DFT results

compound, system, theory, remark, thermodynamic charge-state transition energy (+1/-1) from the valence band top of InP [eV]
interstitial hydrogen near the interface of a HfO2 layer on In-terminated InP(001), "6.2 Å into the InP from interface 2, the lower cation-terminated (001) face of InP against HfO2, bonded to 1 P at charge +1, bonded to 1 In at charge -1", TASK, one site in one model; its depth differs with its charge; the same calculation in HSE06 missed its lab check, 1.18